Within r²SCAN, La3Pt7Cu2 (R-3m) is found to have an energy width ΔE of the hyperbolic window of 0.00 eV and an avg. Im ε_inter for λ from 800 to 2500 nm of 44.
Within r²SCAN, tetragonal Ba2MgAu4Sn3 (P-4m2) is found to have an energy width ΔE of the hyperbolic window of 0.00 eV and an avg. Im ε_inter for λ from 800 to 2500 nm of 25.
tetragonal Y5PdAl4 (P4/mmm) was studied in r²SCAN, where its energy width ΔE of the hyperbolic window equals 0.00 eV and its avg. Im ε_inter for λ from 800 to 2500 nm equals 30.
tetragonal YRh2Sb2 (P4/nmm) was studied in r²SCAN, where its energy width ΔE of the hyperbolic window equals 0.00 eV and its avg. Im ε_inter for λ from 800 to 2500 nm equals 27.
hexagonal Cr4ZnGaC2 (P-6m2) was studied in r²SCAN, where its energy width ΔE of the hyperbolic window equals 0.00 eV and its avg. Im ε_inter for λ from 800 to 2500 nm equals 37.
tetragonal YMg8Cu4 (I4/mmm) was studied in r²SCAN, where its energy width ΔE of the hyperbolic window equals 0.00 eV and its avg. Im ε_inter for λ from 800 to 2500 nm equals 46.
Within r²SCAN, tetragonal HfGa2Ge (I4/mmm) is found to have an energy width ΔE of the hyperbolic window of 0.00 eV and an avg. Im ε_inter for λ from 800 to 2500 nm of 35.
Within r²SCAN+rVV10, monoclinic CuNi2Te3 (P21/m) is found to have an energy width ΔE of the hyperbolic window of 0.00 eV and an avg. Im ε_inter for λ from 800 to 2500 nm of 35.